{"compound": "orthorhombic LaMg2NbN4", "space_group": "Pmn2_1, No. 31", "system": "vacant Mg site", "method": "r²SCAN with HSE06 band edges", "no. of unpaired e⁻ (charge +3)": 1, "no. of unpaired e⁻ (charge -2)": 0.00}
{"compound": "Tb3Cu3Sb4", "space_group": "I-43d", "system": "C on Sb's site", "method": "r²SCAN with HSE06 band edges", "no. of unpaired e⁻ (charge 0)": 1, "no. of unpaired e⁻ (charge -1)": 0.00}
{"compound": "tetragonal CaAg2O4", "space_group": "I4_1/a, No. 88", "system": "interstitial H atom", "method": "r²SCAN with HSE06 band edges", "remark": "further charges may be stable", "no. of unpaired e⁻ (charge +1)": 0.00, "no. of unpaired e⁻ (charge 0)": 1}
{"compound": "Ca9CdO10", "space_group": "C2/m", "system": "In on Cd's site", "method": "r²SCAN with HSE06 band edges", "no. of unpaired e⁻ (charge +1)": 0.00, "no. of unpaired e⁻ (charge 0)": 1, "no. of unpaired e⁻ (charge -1)": 0.00}
{"compound": "alpha-Bi2Ti4O11", "system": "O interstitial", "method": "r²SCAN with HSE06 band edges", "no. of unpaired e⁻ (charge +4)": 0.00, "no. of unpaired e⁻ (charge +3)": 1, "no. of unpaired e⁻ (charge +2)": 0.00, "no. of unpaired e⁻ (charge 0)": 0.00, "no. of unpaired e⁻ (charge -2)": 0.00}
{"compound": "Ba2DySbO6", "space_group": "Fm-3m", "system": "K on Ba's site", "method": "r²SCAN with HSE06 band edges", "remark": "further charges may be stable", "no. of unpaired e⁻ (charge 0)": 1, "no. of unpaired e⁻ (charge -1)": 0.00}
{"compound": "cubic Na2PtH6", "space_group": "Fm-3m, No. 225", "system": "Pt interstitial", "method": "r²SCAN with HSE06 band edges", "no. of unpaired e⁻ (charge +3)": 1, "no. of unpaired e⁻ (charge +2)": 2, "no. of unpaired e⁻ (charge +1)": 1, "no. of unpaired e⁻ (charge 0)": 0.00, "no. of unpaired e⁻ (charge -1)": 1, "no. of unpaired e⁻ (charge -2)": 0.00}
{"compound": "cubic Mg2C", "space_group": "Fm-3m, No. 225", "system": "Cu-for-Mg substitution", "method": "r²SCAN with HSE06 band edges", "remark": "further charges may be stable", "no. of unpaired e⁻ (charge 0)": 1, "no. of unpaired e⁻ (charge -1)": 0.00}
{"compound": "half-Heusler ScAuSn", "system": "Au interstitial", "method": "r²SCAN with HSE06 band edges", "no. of unpaired e⁻ (charge 0)": 1, "no. of unpaired e⁻ (charge -1)": 0.00}
{"compound": "monoclinic SrGa2Ge2O8", "space_group": "P2_1/c, No. 14", "system": "Al-for-Ge substitution, Wyckoff position 4e at (0.06, 0.08, 0.74)", "method": "r²SCAN with HSE06 band edges", "remark": "further charges may be stable", "no. of unpaired e⁻ (charge 0)": 1, "no. of unpaired e⁻ (charge -1)": 0.00}
{"compound": "perovskite YGaO3", "space_group": "Pnma, No. 62", "system": "vacant Ga site", "method": "r²SCAN with HSE06 band edges", "remark": "further charges may be stable", "no. of unpaired e⁻ (charge +1)": 0.00, "no. of unpaired e⁻ (charge -2)": 1, "no. of unpaired e⁻ (charge -3)": 0.00}
{"compound": "monoclinic SrAl2O4", "system": "Ti-for-Al substitution, Wyckoff site 2a, x = 0.27, y = 0.65, z = 0.2", "method": "r²SCAN with HSE06 band edges", "no. of unpaired e⁻ (charge +1)": 0.00, "no. of unpaired e⁻ (charge 0)": 1}